At the HSE06 on r²SCAN+rVV10 geometries level, an M-phase (P21/c) Hf$_{0.5}$Zr$_{0.5}$O$_{2}$ (011) film with 8 layers of metal ions and vacuum on both sides (Hf and Zr in alternate planes, with 3 × (O replaced by NH) on each face per 38 Å² cell) (remark: this method missed its lab check; sensitive to the arrangement of H; the k-mesh can miss a band edge) shows an ionisation energy from the bulk band edge (face with the higher vacuum level) of 6.24 eV and a bulk-referenced ionization potential on the side with the lower vacuum level of 6.21 eV.
According to HSE06 on r²SCAN+rVV10 geometries, a polar o-phase (Pca21) HfO$_{2}$ (100) film with 8 layers of metal ions and vacuum on both sides (polar axis c, bare) (remark: this method missed its lab check; the k-mesh can miss a band edge) has an ionisation energy I from bulk E$_{v}$ (mean of top and bottom faces) of 8.79 eV.
At the one-shot HSE06 on r²SCAN+rVV10 orbitals and geometries level, a polar o-phase (Pca21) ZrO$_{2}$ (010) film with 6 layers of metal ions and vacuum on both sides (polar axis c, with 2 HCl taken up on each face per 27 Å² cell) (remark: this method missed its lab check; sensitive to the arrangement of H; the k-mesh can miss a band edge) shows an ionisation energy I from bulk E$_{v}$ (mean of top and bottom faces) of 9.48 eV.